r2SCAN+rVV10 predicts that the reaction C9H22NO3Si* → C9H21NO3Si + H* at a full inhibitor layer of (3-aminopropyl)triethoxysilane (bound by APTES → SiC9H22NO3* + ½ H2; 1.3 per nm²) on Ru (0001), bare (supercell area of 1.57 nm²) has a zero-point correction to the activation barrier of -0.15 eV.
r2SCAN+rVV10 gives the reaction C7H18NO3Si* + H* → C7H19NO3Si at a full inhibitor layer of (3-aminopropyl)triethoxysilane (bound by APTES + H* → SiC7H18NO2* + C2H6O; 1.7 per nm²) on OH-terminated amorphous HfO2 (6.7 OH nm⁻²) (supercell area of 1.19 nm²) (remark: one patch of a glass that a learned potential made; the reference surface relaxed to a lower form) a zero-point correction to the activation barrier of -0.11 eV.